DFT results

Compound	Space group	System	Method	Result
NaK2F3	I4/mmm	-	PET-MAD-S 1.6 (machine-learned potential)	lowest optical phonon at the zone centre (negative if imaginary) 22.05 cm⁻¹
InCu2Bi	Pm	pressure: 8 GPa	PBEsol	lowest optical phonon at the zone centre (negative if imaginary) 83.03 cm⁻¹
TiWN	Imma	-	PET-MAD-S 1.6 (machine-learned potential)	lowest optical phonon at the zone centre (negative if imaginary) 129.4 cm⁻¹
VGeSb	I4mm	at the lattice parameters of VGeAs	HSEsol	lowest optical phonon at the zone centre (negative if imaginary) 219.0 cm⁻¹
Ni3PdIn4	Im-3m	-	r²SCAN	lowest optical phonon at the zone centre (negative if imaginary) 52.27 cm⁻¹
Au3VSSe3	R3m	at the lattice parameters of Ag3VSSe3	PET-OMAD-S+D3(BJ) (machine-learned potential)	lowest optical phonon at the zone centre (negative if imaginary) 27.09 cm⁻¹
Ca2In2O5	I-42m	-	r2SCAN+D4	lowest optical phonon at the zone centre (negative if imaginary) 154.7 cm⁻¹; mean electronic relative permittivity 3.950; long-wavelength refractive index (mean over directions) 1.988; birefringence (extraordinary less ordinary index) 0.064
NiAs-type SnCu	P6_3/mmc	-	PET-OMAD-S (machine-learned potential)	lowest optical phonon at the zone centre (negative if imaginary) 117.2 cm⁻¹
TiCoPtGa	I-4m2	-	PBEsol	lowest optical phonon at the zone centre (negative if imaginary) 129.6 cm⁻¹
ZrAgNi4	F-43m	-	PBEsol	lowest optical phonon at the zone centre (negative if imaginary) 135.2 cm⁻¹
NaC2Se2	C2/m	-	AM05	lowest optical phonon at the zone centre (negative if imaginary) 40.52 cm⁻¹
tau-MnAl	P4/mmm	biaxially strained by -1.6% in the (110) plane	PBEsol	lowest optical phonon at the zone centre (negative if imaginary) 292.3 cm⁻¹